At the DFT (r2SCAN) level, YNi9Zn2 [R-3m] shows a resistivity × MFP, worst axis of 17.0 ×10⁻¹⁶ Ω m² and a transport spin polarisation of 26 %.
According to r²SCAN+rVV10, monoclinic Ho2Sb5 [P21/m] has a resistivity × MFP, worst axis of 170 ×10⁻¹⁶ Ω m².